Calculated properties

evGW0@r2SCAN run on Ba3Hf2O7 (space group I4/mmm, no. 139), +1.5% isotropic strain within the (100) plane finished: calculated bandgap = 5.0 eV
revM06 run on MnO6SnSr2 (space group I4/m, no. 87) finished: total magnetic moment per atom = 0.3 μB/atom
r2SCAN+rVV10 run on Ag2MgO4Si (space group I-42m, no. 121) finished: cell volume per atom = 13 Å³ per atom
PBEsol+DMFT run on CInLaTi2 (space group P4/mmm, no. 123), same cell size and shape as LaTi2AlC finished: largest lasting magnetic moment of any d shell in the paramagnetic regime = 0.351 μ_B, largest unscreened (instantaneous) d-shell local moment = 1.614 μ_B, quasi-particle mass in units of the bare band mass = 1.424